{"formula": "PbB2O3F2", "sg": "P31m", "case": "hole-type charge carriers", "xc": "r²SCAN + spin-orbit coupling", "thermoelectric power (TEP) at 600 K with doping of 1e+18 per cubic centimetre [μV K⁻¹]": 818, "thermoelectric power (TEP) at 600 K with doping of 1e+19 per cubic centimetre [μV K⁻¹]": 620, "thermoelectric power (TEP) at 600 K with doping of 1e+20 per cubic centimetre [μV K⁻¹]": 422, "thermoelectric power (TEP) at 600 K with doping of 1e+21 per cubic centimetre [μV K⁻¹]": 226}